Simulation summary

compound, symmetry, case, method, remark, result
AgZnTe₂, -, "film, in (110) orientation,, thickness ~9 Å, S replacing the outermost Te atoms", DFT-r2SCAN, "doubtful: the cells may differ in a second way, such as a distortion that only some of them made, so their differences needn't come from the stated change", N(E) within ~0.2 eV of EF 0.541 states/eV per atom
ScSbSe, P4/nmm, "(110) slab, 8.0 Å thick film", DFT-HSE06, -, work function Φ 3.85 eV
Cs2TeCl4Br2, I4/mmm, "(100) surface, 11.3 Å film", DFT-r2SCAN, -, electron affinity χ 3.86 eV
AuAl, P-6m2, "Sn substituting for Al, 1 in 12", PBEsol+D3(BJ), -, N(E) within ~0.4 eV of EF 0.283 states/eV per atom